1. alpha-BiB3O6 in C2, electrons: HSE06 with spin–orbit coupling Seebeck coefficient (1e+18 cm⁻³ doping, 900 K) -716 μV/K, Seebeck coefficient (1e+19 cm⁻³ doping, 900 K) -518 μV/K, Seebeck coefficient (1e+20 cm⁻³ doping, 900 K) -322 μV/K, Seebeck coefficient (1e+21 cm⁻³ doping, 900 K) -148 μV/K
2. Ag3PSe4 in No. 31, conduction-band electrons: HSE06 with spin–orbit coupling Seebeck coefficient (1e+18 cm⁻³ doping, 900 K) -442 μV/K, Seebeck coefficient (1e+19 cm⁻³ doping, 900 K) -252 μV/K, Seebeck coefficient (1e+20 cm⁻³ doping, 900 K) -122 μV/K
3. HfZrO4 in P-1, electrons: HSE06 with spin–orbit coupling Seebeck coefficient (1e+18 cm⁻³ doping, 900 K) -732 μV/K, Seebeck coefficient (1e+19 cm⁻³ doping, 900 K) -534 μV/K, Seebeck coefficient (1e+20 cm⁻³ doping, 900 K) -337 μV/K, Seebeck coefficient (1e+21 cm⁻³ doping, 900 K) -156 μV/K
4. CaO2 in Immm, holes: r²SCAN with spin–orbit coupling Seebeck coefficient (1e+18 cm⁻³ doping, 900 K) 774 μV/K, Seebeck coefficient (1e+19 cm⁻³ doping, 900 K) 576 μV/K, Seebeck coefficient (1e+20 cm⁻³ doping, 900 K) 380 μV/K, Seebeck coefficient (1e+21 cm⁻³ doping, 900 K) 199 μV/K
5. NaHgCl3 (sodium mercury chloride) in No. 62, conduction-band electrons: r²SCAN with spin–orbit coupling Seebeck coefficient (1e+18 cm⁻³ doping, 900 K) -569 μV/K, Seebeck coefficient (1e+19 cm⁻³ doping, 900 K) -372 μV/K, Seebeck coefficient (1e+20 cm⁻³ doping, 900 K) -184 μV/K, Seebeck coefficient (1e+21 cm⁻³ doping, 900 K) -47 μV/K
6. BaPdF4 in I4/mcm, electrons: r²SCAN with spin–orbit coupling Seebeck coefficient (1e+18 cm⁻³ doping, 900 K) -776 μV/K, Seebeck coefficient (1e+19 cm⁻³ doping, 900 K) -578 μV/K, Seebeck coefficient (1e+20 cm⁻³ doping, 900 K) -380 μV/K, Seebeck coefficient (1e+21 cm⁻³ doping, 900 K) -185 μV/K
7. Ca4MgS5 (calcium magnesium sulfide) in No. 71, valence-band holes: HSE06 with spin–orbit coupling Seebeck coefficient (1e+18 cm⁻³ doping, 900 K) 697 μV/K, Seebeck coefficient (1e+19 cm⁻³ doping, 900 K) 499 μV/K, Seebeck coefficient (1e+20 cm⁻³ doping, 900 K) 305 μV/K, Seebeck coefficient (1e+21 cm⁻³ doping, 900 K) 133 μV/K
8. Bi2Ba5OTe in No. 123, valence-band holes: HSE06 with spin–orbit coupling Seebeck coefficient (1e+18 cm⁻³ doping, 900 K) 136 μV/K, Seebeck coefficient (1e+19 cm⁻³ doping, 900 K) 240 μV/K, Seebeck coefficient (1e+20 cm⁻³ doping, 900 K) 96 μV/K
9. PtSnS (platinum tin sulfide) in No. 29, valence-band holes: HSE06 with spin–orbit coupling Seebeck coefficient (1e+18 cm⁻³ doping, 900 K) 621 μV/K, Seebeck coefficient (1e+19 cm⁻³ doping, 900 K) 514 μV/K, Seebeck coefficient (1e+20 cm⁻³ doping, 900 K) 319 μV/K, Seebeck coefficient (1e+21 cm⁻³ doping, 900 K) 134 μV/K
10. K3ReO2C4N4 in No. 2, conduction-band electrons: r²SCAN with spin–orbit coupling (remark: The electrons are so heavy that they may hop rather than move in bands, which the calculation assumes) Seebeck coefficient (1e+18 cm⁻³ doping, 900 K) -779 μV/K, Seebeck coefficient (1e+19 cm⁻³ doping, 900 K) -580 μV/K, Seebeck coefficient (1e+20 cm⁻³ doping, 900 K) -381 μV/K, Seebeck coefficient (1e+21 cm⁻³ doping, 900 K) -175 μV/K
11. BeZnSn2As4 (beryllium zinc tin arsenide) in No. 121, valence-band holes: HSE06 with spin–orbit coupling Seebeck coefficient (1e+18 cm⁻³ doping, 900 K) 430 μV/K, Seebeck coefficient (1e+19 cm⁻³ doping, 900 K) 400 μV/K, Seebeck coefficient (1e+20 cm⁻³ doping, 900 K) 230 μV/K, Seebeck coefficient (1e+21 cm⁻³ doping, 900 K) 102 μV/K
12. KReO4 (potassium rhenium oxide) in No. 88, conduction-band electrons: r²SCAN with spin–orbit coupling Seebeck coefficient (1e+18 cm⁻³ doping, 900 K) -806 μV/K, Seebeck coefficient (1e+19 cm⁻³ doping, 900 K) -608 μV/K, Seebeck coefficient (1e+20 cm⁻³ doping, 900 K) -410 μV/K, Seebeck coefficient (1e+21 cm⁻³ doping, 900 K) -218 μV/K
13. SnCdCu2Te3S in No. 8, valence-band holes: r²SCAN with spin–orbit coupling (remark: The undoped crystal's own electrons and holes change the coefficient by 10 μV/K or more up to 10¹⁸ per cm³ at 300 K, up to 10¹⁹ at 600 K and up to 10²⁰ at 900 K, and the second set's often at heavier doping and lower temperature too. Those values, of which some even have their sign reversed, hang on the gap, and on giving electrons and holes the same relaxation time. r2SCAN usually makes a gap too narrow. HSE06 gives these bands a gap of 0.62 eV) Seebeck coefficient (1e+18 cm⁻³ doping, 900 K) -58 μV/K, Seebeck coefficient (1e+19 cm⁻³ doping, 900 K) -13 μV/K, Seebeck coefficient (1e+20 cm⁻³ doping, 900 K) 205 μV/K, Seebeck coefficient (1e+21 cm⁻³ doping, 900 K) 127 μV/K
14. AlSiTe in No. 166, valence-band holes: r²SCAN with spin–orbit coupling (remark: The undoped crystal's own electrons and holes change the coefficient by 10 μV/K or more up to 10¹⁸ per cm³ at 900 K, and the second set's often at heavier doping and lower temperature too. Those values hang on the gap, and on giving electrons and holes the same relaxation time. r2SCAN usually makes a gap too narrow. HSE06 gives these bands a gap of 1.44 eV) Seebeck coefficient (1e+18 cm⁻³ doping, 900 K) 542 μV/K, Seebeck coefficient (1e+19 cm⁻³ doping, 900 K) 358 μV/K, Seebeck coefficient (1e+20 cm⁻³ doping, 900 K) 173 μV/K
15. Ta2O5 (tantalum oxide) in No. 59, conduction-band electrons: HSE06 with spin–orbit coupling Seebeck coefficient (1e+18 cm⁻³ doping, 900 K) -679 μV/K, Seebeck coefficient (1e+19 cm⁻³ doping, 900 K) -481 μV/K, Seebeck coefficient (1e+20 cm⁻³ doping, 900 K) -288 μV/K, Seebeck coefficient (1e+21 cm⁻³ doping, 900 K) -124 μV/K
16. monoclinic GeP in C2/m, holes: r²SCAN with spin–orbit coupling (remark: The undoped crystal's own electrons and holes change the coefficient by 10 μV/K or more up to 10¹⁹ per cm³ at 900 K, and the second set's often at heavier doping and lower temperature too. Those values hang on the gap, and on giving electrons and holes the same relaxation time. r2SCAN usually makes a gap too narrow. HSE06 gives these bands a gap of 1.10 eV) Seebeck coefficient (1e+18 cm⁻³ doping, 900 K) 180 μV/K, Seebeck coefficient (1e+19 cm⁻³ doping, 900 K) 385 μV/K, Seebeck coefficient (1e+20 cm⁻³ doping, 900 K) 210 μV/K, Seebeck coefficient (1e+21 cm⁻³ doping, 900 K) 58 μV/K